B on C's site next to P on Si's site in 3C-SiC in F-43m (3C polytype, charge +1, spin 1/2, about Cs symmetry, nucleus: C with 4 Si at 1.89 Å, 6.16 Å from the atom with the most spin, mean of 2 alike) was studied in hybrid DFT (HSE06) (remark: probably depends on the cell's size), where its carbon-13 contact hyperfine coupling equals 3.42 MHz, its axial component b of the carbon-13 hyperfine tensor (A∥ = a + 2b) equals 2.30 MHz, its atomic spin population (Voronoi partitioning) equals 0.020 electrons, its net s-electron spin within the atom's projector augmented-wave sphere equals 0.001 electrons and its atomic p spin population ρ_p (PAW sphere) equals 0.012 electrons.